DFT results

| Formula | Space group | Case | Theory | Result | measured |
|---|---|---|---|---|---|
| tetragonal Re2OsB2 | P4/mbm | - | SevenNet-0 (machine-learned potential) | wavenumber of the lowest-lying optical phonon at the Brillouin zone centre (negative if imaginary) -55.05 cm^-1 | - |
| trigonal Zn2SSe | P3m1 | under biaxial strain of -2.4% in the (0001) plane | PBEsol | wavenumber of the lowest-lying optical phonon at the Brillouin zone centre (negative if imaginary) 33.93 cm^-1; average ε∞ 6.722; directionally averaged long-wavelength refractive index 2.593 | - |
| tetragonal KCdSb | P4/nmm | +0.75% uniaxial strain parallel to [110] | SevenNet-0+D3(BJ) (machine-learned potential) | wavenumber of the lowest-lying optical phonon at the Brillouin zone centre (negative if imaginary) 33.55 cm^-1 | - |
| cubic silver oxide | Pn-3m | +0.8% uniaxial strain parallel to [110] | PBE | wavenumber of the lowest-lying optical phonon at the Brillouin zone centre (negative if imaginary) 44.74 cm^-1 | - |
| tetragonal RuNiAl2 | P4/mmm | - | MACE-MPA-0 (machine-learned potential) | wavenumber of the lowest-lying optical phonon at the Brillouin zone centre (negative if imaginary) 151.0 cm^-1 | - |
| rutile-type silica | - | -1.5% uniaxial strain parallel to [100] | PBEsol | wavenumber of the lowest-lying optical phonon at the Brillouin zone centre (negative if imaginary) 220.0 cm^-1; average ε∞ 3.463 | unstrained SiO2 (amorphous): electronic permittivity = 2.25 |
| rhombohedral MgGa2P2 | R-3m | keeping the MgGa2As2 lattice | MACE-MPA-0 (machine-learned potential) | wavenumber of the lowest-lying optical phonon at the Brillouin zone centre (negative if imaginary) 68.47 cm^-1 | - |
| cubic Ba2HfZrO6 | Fm-3m | keeping the Ba2ZrTiO6 lattice | PBEsol | wavenumber of the lowest-lying optical phonon at the Brillouin zone centre (negative if imaginary) -78.22 cm^-1 | - |